Calculated properties

1. Si3N4(0001) (β phase, NH2: 6.0 nm⁻², NH: 6.0 nm⁻²), C atom (in a molecule with no bond to the surface; bonded to 2 O and C) of intact adsorbed tBuCOOH, adsorption density 0.67 nm⁻²: r2SCAN on r2SCAN+rVV10 geometries (remark: less sure, as electrons probably drifted into a level that the hole pulls down) Bader charge of C (with the core hole, counting its charge) 0.48 e, adsorbate's gain of Bader electrons with the core hole (which overstates the charge transfer) 0.12